First-principles data

ZnO, Ir incorporated on the Zn sublattice (Ir_Zn) | r2SCAN with HSE06 band edges (remark: such peaks were too low in GaN) | photoluminescence peak energy for radiative recombination of a valence-band hole with the defect in charge state +1: 0.68 eV
MgZnO2 [Pmc21], Bi incorporated on the Zn sublattice (Bi_Zn), alloy with ordered site occupancies | r2SCAN with HSE06 band edges (remark: an unsure finite-size correction; such peaks were too low in GaN) | PL band maximum ħω_max for radiative capture of a CBM electron in charge state +2: 2.39 eV
Ga3AlP4 [P-43m], I on P's site, an ordered alloy | r2SCAN with HSE06 band edges (remark: such peaks were too low in GaN) | photoluminescence peak energy for radiative recombination of a valence-band hole with the defect in charge state 0: 1.37 eV
rutile TiO2 [P42/mnm], Zn incorporated on the Ti sublattice (Zn_Ti) | r2SCAN with HSE06 band edges (remark: such peaks were too low in GaN) | PL band maximum ħω_max for radiative capture of a CBM electron in charge state +1: 1.49 eV
Si2CN4 [Aea2], Pb on Si's site | r2SCAN with HSE06 band edges (remark: a charge may not be stable; such peaks were too low in GaN) | PL band maximum ħω_max for radiative capture of a CBM electron in charge state -1: 2.14 eV
Al4Sb3As [P-43m], interstitial W (W_i), alloy with ordered site occupancies | r2SCAN+rVV10 with HSE06 band edges (remark: a lower state may be missing; such peaks were too low in GaN) | photoluminescence peak energy for radiative recombination of a valence-band hole with the defect in charge state 0: 0.69 eV
MgZn3Se4 [P-43m], Pt incorporated on the Zn sublattice (Pt_Zn), alloy with ordered site occupancies | r2SCAN with HSE06 band edges (remark: such peaks were too low in GaN) | photoluminescence peak energy for radiative recombination of a valence-band hole with the defect in charge state -1: 0.96 eV
Zn4SeS3 [P-43m], Ag incorporated on the Zn sublattice (Ag_Zn), alloy with ordered site occupancies | r2SCAN with HSE06 band edges + a polaron self-interaction correction (remark: such peaks were too low in GaN; this method missed its lab check on levels) | PL band maximum ħω_max for radiative capture of a CBM electron in charge state 0: 1.88 eV
InAl3As4 [P-43m], vanadium incorporated on the In sublattice, alloy with ordered site occupancies | r2SCAN with HSE06 band edges (remark: such peaks were too low in GaN; this method missed its lab check on levels) | photoluminescence peak energy for radiative recombination of a valence-band hole with the defect in charge state -1: 1.54 eV
3C-SiC, interstitial Au (Au_i) | r2SCAN with HSE06 band edges (remark: a lower state may be missing; the guest may have taken a host atom's site; such peaks were too low in GaN) | PL band maximum ħω_max for radiative capture of a CBM electron in charge state +2: 1.16 eV
rhombohedral LaAlO3 [R-3c], interstitial Zn | r2SCAN with HSE06 band edges (remark: a lower state may be missing; such peaks were too low in GaN) | photoluminescence peak energy for radiative recombination of a valence-band hole with the defect in charge state +1: 3.44 eV
B4C [Cm], interstitial Mn | r2SCAN with HSE06 band edges (remark: a lower state may be missing; such peaks were too low in GaN) | PL band maximum ħω_max for radiative capture of a CBM electron in charge state +1: 1.80 eV
Mg3CdTe4 [P-43m], W incorporated on the Cd sublattice (W_Cd), alloy with ordered site occupancies | r2SCAN+rVV10 with HSE06 band edges (remark: such peaks were too low in GaN) | PL band maximum ħω_max for radiative capture of a CBM electron in charge state +2: 1.41 eV
Al2SbAs [P-4m2], interstitial Mn (Mn_i), alloy with ordered site occupancies | r2SCAN+rVV10 with HSE06 band edges (remark: a lower state may be missing; such peaks were too low in GaN) | photoluminescence peak energy for radiative recombination of a valence-band hole with the defect in charge state +1: 0.58 eV
InAl3P4 [P-43m], Au on In's site, an ordered alloy | r2SCAN with HSE06 band edges (remark: such peaks were too low in GaN) | PL band maximum ħω_max for radiative capture of a CBM electron in charge state 0: 1.19 eV
MgZnSe2 [P-4m2], interstitial Mn, an ordered alloy | r2SCAN+rVV10 with HSE06 band edges (remark: a lower state may be missing; such peaks were too low in GaN) | photoluminescence peak energy for radiative recombination of a valence-band hole with the defect in charge state +1: 0.98 eV
HfZrO4 [P21], Re incorporated on the Zr sublattice (Re_Zr), alloy with ordered site occupancies | r2SCAN with HSE06 band edges (remark: such peaks were too low in GaN) | photoluminescence peak energy for radiative recombination of a valence-band hole with the defect in charge state 0: 1.86 eV
ZnTe [F-43m], Br on Te's site | r2SCAN+rVV10 with HSE06 band edges (remark: such peaks were too low in GaN; this method missed its lab check on levels) | photoluminescence peak energy for radiative recombination of a valence-band hole with the defect in charge state -1: 0.90 eV
PbZrO3 [Pbam], Zn on Pb's site, on the 4g site with 4 O neighbours at a mean 2.50 Å | r2SCAN with HSE06 band edges (remark: may be too deep; such peaks were too low in GaN) | photoluminescence peak energy for radiative recombination of a valence-band hole with the defect in charge state -2: 1.42 eV
Dy2O3 [Ia-3], Au on Dy's site, on the 24d site with 6 O neighbours at a mean 2.28 Å | r2SCAN with HSE06 band edges (remark: may be too deep; such peaks were too low in GaN) | PL band maximum ħω_max for radiative capture of a CBM electron in charge state -1: 1.45 eV